First-principles data

With r²SCAN-D4//ωB97X-D3(BJ), we obtain for the gas-phase dissociative ionization e⁻ + InMe2(OMe) → InMe(OMe) + CH3⁺ + 2 e⁻ (remark: not checked against measurements) a thermochemical threshold at 0 K of 12.48 eV.
With B2GP-PLYP-D3(BJ)//ωB97X-D3(BJ), we obtain for the gas-phase ion-pair formation e⁻ + GaH3(NMe3) → GaH3⁻ + NMe3⁺ + e⁻ (remark: not checked against measurements) a thermochemical threshold at 0 K of 8.62 eV.
Calculations on the gas-phase dissociative ionization e⁻ + Se(OH)(OiPr) → Se(OH) + OiPr⁺ (rearranged) + 2 e⁻ with PBE0-D3(BJ)//ωB97X-D3(BJ) (remark: not checked against measurements) yield a thermochemical threshold at 0 K of 8.04 eV.
With r²SCAN-D4//ωB97X-D3(BJ), we obtain for the gas-phase ion-pair formation e⁻ + Mg(SiH3)Cl → MgCl⁺ + SiH3⁻ + e⁻ (remark: not checked against measurements) a thermochemical threshold at 0 K of 8.84 eV.
Calculations on the gas-phase reaction e + RhH(PF₃)₄ → Rh(PF₃)₄ + H⁺ + 2e with PBE0-D3(BJ)//ωB97X-D3(BJ) (remark: not checked against measurements) yield a thermochemical threshold at 0 K of 16.73 eV.
Calculations on the gas-phase ion-pair formation e⁻ + LiCl → Li⁺ + Cl⁻ + e⁻ with B2GP-PLYP-D3(BJ)//ωB97X-D3(BJ) (remark: not checked against measurements) yield a thermochemical threshold at 0 K of 6.65 eV.
With B2GP-PLYP-D3(BJ)//ωB97X-D3(BJ), we obtain for the reaction TaCl₄Br(g) + e⁻ → TaCl₄⁺(g) + Br⁻(g) + e⁻ (remark: not checked against measurements) a thermochemical threshold at 0 K of 6.90 eV.
With CCSD(T)//ωB97X-D3(BJ), we obtain for the gas-phase dissociative electron attachment e⁻ + AlH(NEtMe) → Al(NEtMe) + H⁻ (remark: not checked against measurements) a thermochemical threshold at 0 K of 1.03 eV.
Calculations on dissociative electron attachment to gas-phase As(SiH₃) giving As⁻ + SiH₃ with ωB97M-V//ωB97X-D3(BJ) (remark: not checked against measurements) yield a thermochemical threshold at 0 K of 1.68 eV.
Calculations on the gas-phase reaction e + SrO → O⁺ + Sr + 2e with ωB97M-V//ωB97X-D3(BJ) (remark: not checked against measurements) yield a thermochemical threshold at 0 K of 17.79 eV.
With ωB97M-V//ωB97X-D3(BJ), we obtain for the gas-phase dissociative ionization e⁻ + GaH3 → GaH2⁺ + H + 2 e⁻ (remark: not checked against measurements) a thermochemical threshold at 0 K of 10.36 eV.
With ωB97M-V//ωB97X-D3(BJ), we obtain for the gas-phase dissociative ionization e⁻ + W(CO)3(PH3) → W(CO)3⁺ + PH3 + 2 e⁻ (remark: not checked against measurements; far from the other functionals) a thermochemical threshold at 0 K of 9.28 eV.
Calculations on the gas-phase dissociative electron attachment e⁻ + Ti(vinyl)4 → Ti(vinyl)3⁻ (rearranged) + C2H3 with PBE0-D3(BJ)//ωB97X-D3(BJ) (remark: not checked against measurements; a ground state's spin is unsure) yield a thermochemical threshold at 0 K of 1.97 eV.
With CCSD(T)//ωB97X-D3(BJ), we obtain for the gas-phase dissociative electron attachment e⁻ + AsOBr → AsO + Br⁻ (remark: not checked against measurements) a thermochemical threshold at 0 K of -0.48 eV.
With r²SCAN-D4//ωB97X-D3(BJ), we obtain for the gas-phase electron-impact dissociative ionization RuH₂Cl₂ + e⁻ → RuH₂Cl⁺ (rearranged) + Cl + 2e⁻ (remark: not checked against measurements; a ground state's spin is unsure) a thermochemical threshold at 0 K of 12.33 eV.
Calculations on the gas-phase dissociative electron attachment e⁻ + Ru(allyl)Cl(CO) → RuCl(CO) + allyl⁻ with PBE0-D3(BJ)//ωB97X-D3(BJ) (remark: not checked against measurements; a ground state's spin is unsure) yield a thermochemical threshold at 0 K of 2.79 eV.